| compound | space group | system | method | remark | result |
|---|---|---|---|---|---|
| clean C54-TiSi$_{2}$(001) | - | P atom (bonded to 3 Cl, and to Ti of the surface) of intact adsorbed PCl3, coverage = 0.64/nm2 | r2SCAN on r2SCAN+rVV10 geometries | the thin slab distorts; the surface is metastable, as it has a lower form; at best metastable, as a reacted form is lower | atoms-in-molecules (AIM) charge on P in the ground state 1.22 e; Bader atomic charge q(P) in the core-hole final state, hole charge counted 0.35 e; number of electrons gained by the adsorbate on core-hole formation from Bader analysis, which overestimates the charge transfer 1.09 |
| Si | Fd-3m, No. 227 | (111) cleavage through a layer of substitutional P on Si sites, P sheet density 7.8 nm⁻² (1 per primitive in-plane cell), no net charge, cleaved between atomic layers 2.36 Å apart, then relaxed with P on the surface | r²SCAN | - | QTAIM atomic charge q(P) -1.03 e; shortest phosphorus-silicon distance 2.392 Å; signed perpendicular distance Δz of P above the outermost atom of the host 0.89 Å; local magnetic moment on P 0.00 μ_B |